DFT results

CaY3BiSe3 (Pm-3m, #221) was studied in r²SCAN+rVV10, from the optical spectrum, where its intraband plasma energy ħω_p equals 4.23 eV.